a-HfO2 with a surface OH coverage of 6.7 per nm², H2O adsorbed on a full inhibitor layer of aniline (bound by aniline + OH* → C6H6N* + H2O; 4.2 per nm²), 1.19 nm² surface unit cell, gas-phase pressure of 10 Pa; transition-state theory on HSE06-D3(BJ)//r2SCAN+rVV10 (remark: r2SCAN+rVV10 missed its lab check on layers' densities and losses; one patch of a glass that a learned potential made); log10 θ_mol,eq (fractional, non-reactive) at 250 °C: -3.7